Computed values

## NiAl in Pm-3m, dissolved Bi, rich limits set by the pure elements or spontaneous vacancies, ignoring other compounds
RPBE on r²SCAN geometries results
remark: the same calculation in r2SCAN missed its lab check; may not be converged with the cell's size; this route is in doubt
Ni-rich equilibrium activation enthalpy of diffusion via V_Ni, with its most stable site as the zero of energy: 5.58 eV
Q (V_Ni mechanism, equilibrium, Al-rich, from the most stable site): 2.46 eV

## (101) α-cristobalite SiO2 bearing 4.9 NH2 groups per nm², etch step (*O)3SiF + HF(g) + H2O(g) → (*O)2SiF2 + *OH + H2O(g) (HF breaking the Si-O back bond, with H2O as the proton's relay), periodic slab with a lateral area of 1.63 nm²
transition-state theory on rev-vdW-DF2//r²SCAN+rVV10 results
remark: r2SCAN+rVV10 missed its lab check on barriers; a proton is already shared or passed in the adsorbed state; other bonds change too; the surface is metastable, as it has a lower form
log10 of the rate constant in s⁻¹ for reaction from the adsorbed state at 25 °C: -9.9
log10 of the rate constant in s⁻¹ for reaction from the adsorbed state at 250 °C: -0.4
log10 of the rate constant in s⁻¹ for reaction from the adsorbed state at 600 °C: 4.7